Calculated properties

Calculations on ordered Ta₁.₅Nb₁.₅S₂ in Amm2, orthorhombic with r²SCAN+rVV10+SOC yield an energy of mixing from Nb3S2 and Ta3S2 in the I4/mmm structure of 15.24 meV/atom.